{"formula": "Rh growth on Rh(100) by thermal ALD with (1,3-cyclohexadiene)(ethylcyclopentadienyl)rhodium followed by H2", "case": "doses: 10 Pa for 2 s then 100 Pa for 10 s, with 5 s purges, chd: 1,3-cyclohexadiene", "xc": "a mean-field microkinetic model on rev-vdW-DF2 (worse than guessing on published processes)", "remark": "this model missed its lab check; the model has no sink for the precursor's carbon, so any that stays limits growth; rests on which adsorbates are assumed to crowd each other; the precursor may go on decomposing, so the real window may end far lower; the film may be impure", "lowest temperature of the ALD window (scanned from 50 to 400 °C) [°C]": 300}
{"formula": "Pt growth on Pt(111) by thermal ALD with alternating pulses of Pt(acac)2 and N2H4", "case": "doses: 10 Pa for 2 s then 100 Pa for 10 s, with 5 s purges, acac: acetylacetonate", "xc": "a mean-field microkinetic model on rev-vdW-DF2 (worse than guessing on published processes)", "remark": "this model missed its lab check; the model has no sink for the precursor's carbon, so any that stays limits growth; the precursor may go on decomposing, so the real window may end far lower; the film may be impure", "lowest temperature of the ALD window (scanned from 50 to 400 °C) [°C]": 350}